{"compound": "clean β-Ga₂O₃(010)", "system": "1.37 nm² supercell", "method": "HSE06-D3(BJ)//r²SCAN+rVV10", "remark": "the surface is metastable, as it has a lower form", "E_VBM − E_vac of the slab [eV]": -7.19, "E_LUMO − E_vac of the slab [eV]": -4.08}
{"compound": "amorphous Al₂O₃ with 7.2 OH per 100 Å² of surface", "system": "reaction O-H* + HfCl4 → O-HfCl3* + HCl at a full inhibitor layer of aniline (bound by aniline + OH* → C6H6N* + H2O; 4.5 per nm²), less one molecule per cell,, surface cell area 1.11 nm²", "method": "optB88-vdW//r²SCAN+rVV10", "remark": "not checked against measurements; a higher saddle may lie on the way; from a constrained structure, not a true saddle; one patch of a glass that a learned potential made; the slab has a lower form", "TS energy relative to separated reactants [eV]": -0.37, "barrier height measured from the adsorbed state [eV]": 0.99, "ΔE_TS = E_TS(with inhibitor) − E_TS(without inhibitor), best site on each surface [eV]": 1.15}
{"compound": "aqueous [Y(SO4)(H2O)7]⁺", "system": "square antiprismatic, singlet, ligand bound by 1 sulfuryl O; ligand, in any protonation state: sulfate", "method": "B3LYP-D4/C-PCM with no outer waters", "bond length from Y to the ligand's sulfuryl O [Å]": 2.291, "shortest Y–O(aqua) bond length [Å]": 2.398, "d_max(Y–OH2) [Å]": 2.443}
{"compound": "amorphous In-Ga oxide (In:Ga = 3:1)", "system": "O atom (bonded to 2 In and 1 Ga; 3.47 Å from the defect) at an O vacancy holding one H (charge +1; as H on metal; the missing O was bonded to 1 In and 2 Ga; nearest metals Ga at 1.8 Å, Ga at 2.2 Å, In at 2.3 Å, In at 3.2 Å and Ga at 3.2 Å)", "method": "DFT (r2SCAN)", "remark": "such values missed their lab check; a learned potential made the glass", "¹⁷O C_Q [MHz]": 5.00, "η_Q": 0.43}